First-principles data

We ran r2SCAN+rVV10 on Sr2Nb5O9(001) (P4/mmm) deposited on KAs(001) (P212121) and found that its minimum interfacial distance is 2.61 angstrom and its interface dipole barrier is 1.26 eV.

When Ta4AlC3(0001) (P63/mmc) deposited on ZnTe(110) (F-43m) is calculated with r2SCAN+rVV10, the minimum interfacial distance is 2.65 angstrom and the interface dipole barrier is 0.919 eV.

When ZnS(100) (F-43m) deposited on Bi2SiO5(100) (Cmc21) is calculated with r2SCAN+rVV10, the minimum interfacial distance is 1.98 angstrom and the interface dipole barrier is 1.52 eV.

When P63/mmc Hf3Al3C5(0001) on F-43m CdS(110) is calculated with r2SCAN+rVV10, the minimum interfacial distance is 2.30 angstrom and the interface dipole barrier is -1.88 eV.